{"compound": "AgZn2O(BO3)", "space_group": "No. 1", "system": "neutral vacancy on the O sublattice (V_{O}), at the O-rich extreme", "method": "r²SCAN+rVV10", "E_form [eV]": 2.36}
{"compound": "wurtz-stannite Ag2CdSiS4", "system": "C interstitial (C_{i})", "method": "the study of a defect (r²SCAN, against HSE06's band edges)", "formation energy of the defect with the Fermi level at mid-gap, under growth conditions that favour it [eV]": 3.27, "formation energy of the interstitial with the Fermi level at midgap, referenced to the pure element [eV]": 3.27}
{"compound": "LaFeAl4", "space_group": "No. 51", "method": "r²SCAN, from the Fermi surface", "average plasma frequency ωp [eV]": 1.77}
{"compound": "La16MnCu15Sb32", "space_group": "No. 121", "method": "PBEsol", "mass per unit volume [g cm⁻³]": 7.68, "energy relative to competing phases [meV per atom]": 6, "electronic DOS g(EF) [per eV per atom]": 0.31}
{"compound": "YTi4N5", "space_group": "No. 87", "method": "r2SCAN", "ΔHf [eV atom⁻¹]": -1.80}
{"compound": "ordered Ta0.5Nb0.5Te2(010) slab", "space_group": "No. 1", "method": "r²SCAN+D4", "surface energy σ [J/m^2]": 0.18}
{"compound": "carbon tetrafluoride", "space_group": "No. 15", "method": "HSE06", "calculated smallest valence-to-conduction band separation at the same k-point [eV]": 12.22}
{"compound": "orthorhombic CaZrO3", "space_group": "Pnma", "system": "(100) surface", "method": "r²SCAN+U", "surface energy σ [J/m^2]": 1.31}
{"compound": "Li7W5O16", "space_group": "No. 1", "method": "r²SCAN+U", "largest local moment [Bohr magnetons]": 0.61, "magnetic polarization J [T]": 0.00, "magnetic energy difference ΔE = E_other − EFM (lowest-energy other order) [meV per magnetic atom]": -15}
{"compound": "FeCo4Al", "space_group": "No. 12", "method": "r²SCAN+rVV10", "magnetic moment per atom [Bohr magnetons per atom]": 1.61}
{"compound": "Al2SnO5", "space_group": "No. 15", "method": "r²SCAN+rVV10", "calculated E_gap [eV]": 2.91}
{"compound": "sulvanite-type copper vanadium telluride", "method": "r2SCAN", "shear modulus μ [GPa]": 21, "Young's modulus E [GPa]": 52}
{"compound": "Al31BN32", "space_group": "No. 215", "method": "r2SCAN", "mass per unit volume [g cm⁻³]": 3.27, "energy relative to competing phases [meV per atom]": 56, "E_coh [eV atom⁻¹]": 5.80}
{"compound": "Na2Re3Se6", "space_group": "No. 15", "method": "r²SCAN+rVV10", "bulk modulus K [GPa]": 41}
{"compound": "CuFeO3", "space_group": "No. 2", "method": "r²SCAN+U+rVV10, with faces that a learned potential relaxed and DFT didn't", "energy of formation of a 5 nm nanocrystal based on surface slabs optimised with an ML potential instead of DFT [eV atom⁻¹]": -1.016}
{"compound": "Tl2Hg3Se4", "space_group": "C2/c", "method": "r²SCAN+rVV10", "shear modulus μ [GPa]": 13, "Young's modulus E [GPa]": 34}